Boltzmann equation in r²SCAN+U run on SrMgCr(PO4)2 [#2] (remark: without scattering by spins) finished: κ_L,max/κ_L,min at 300 K from the r²SCAN+U phonon BTE = 1.66, smallest principal value of the lattice thermal conductivity tensor at 300 K from the Boltzmann transport equation with r²SCAN+U = 1.43 W/m·K, r2SCAN+U direction-averaged lattice thermal conductivity κ_L at 300 K = 1.90 W/m·K
Boltzmann equation in r²SCAN+U run on inverse trirutile Cr2TeO6 (remark: without scattering by spins) finished: κ_L,max/κ_L,min at 300 K from the r²SCAN+U phonon BTE = 1.33, smallest principal value of the lattice thermal conductivity tensor at 300 K from the Boltzmann transport equation with r²SCAN+U = 38.51 W/m·K, r2SCAN+U direction-averaged lattice thermal conductivity κ_L at 300 K = 42.7 W/m·K
Boltzmann equation in r²SCAN+U run on CrSbO4 [#65] (remark: without scattering by spins) finished: κ_L,max/κ_L,min at 300 K from the r²SCAN+U phonon BTE = 2.17, smallest principal value of the lattice thermal conductivity tensor at 300 K from the Boltzmann transport equation with r²SCAN+U = 34.80 W/m·K, r2SCAN+U direction-averaged lattice thermal conductivity κ_L at 300 K = 52.0 W/m·K
Boltzmann equation in r²SCAN+U run on Cu2NiTeO6 [#24] (remark: without scattering by spins) finished: κ_L,max/κ_L,min at 300 K from the r²SCAN+U phonon BTE = 1.07, smallest principal value of the lattice thermal conductivity tensor at 300 K from the Boltzmann transport equation with r²SCAN+U = 1.31 W/m·K, directionally averaged κ_L at 300 K (BTE, r2SCAN+U) = 1.37 W/m·K, r2SCAN+U direction-averaged lattice thermal conductivity κ_L for 20 nm grains at 300 K = 1.07 W/m·K
Boltzmann equation in r²SCAN+U run on Na2Cu5Si4O14 [#2] (remark: without scattering by spins) finished: κ_L,max/κ_L,min at 300 K from the r²SCAN+U phonon BTE = 3.90, r2SCAN+U phonon thermal conductivity at 300 K in the direction of poorest heat conduction = 1.87 W/m·K, directionally averaged κ_L at 300 K (BTE, r2SCAN+U) = 5.30 W/m·K
Boltzmann equation in r²SCAN+U run on Mn2GeO4 [#227] (remark: without scattering by spins) finished: κ_L,max/κ_L,min at 300 K from the r²SCAN+U phonon BTE = 1.00, smallest principal value of the lattice thermal conductivity tensor at 300 K from the Boltzmann transport equation with r²SCAN+U = 10.80 W/m·K, r2SCAN+U direction-averaged lattice thermal conductivity κ_L at 300 K = 10.8 W/m·K
Boltzmann equation in r²SCAN+U run on ZnNi4O5 [#12] (remark: without scattering by spins) finished: κ_L,max/κ_L,min at 300 K from the r²SCAN+U phonon BTE = 1.49, smallest principal value of the lattice thermal conductivity tensor at 300 K from the Boltzmann transport equation with r²SCAN+U = 15.24 W/m·K, directionally averaged κ_L at 300 K (BTE, r2SCAN+U) = 19.29 W/m·K, r2SCAN+U direction-averaged lattice thermal conductivity κ_L for 20 nm grains at 300 K = 6.17 W/m·K
Boltzmann equation in r²SCAN+U run on SrCuCdF7 [#14] (remark: without scattering by spins) finished: κ_L,max/κ_L,min at 300 K from the r²SCAN+U phonon BTE = 1.15, smallest principal value of the lattice thermal conductivity tensor at 300 K from the Boltzmann transport equation with r²SCAN+U = 0.87 W/m·K, r2SCAN+U direction-averaged lattice thermal conductivity κ_L at 300 K = 0.94 W/m·K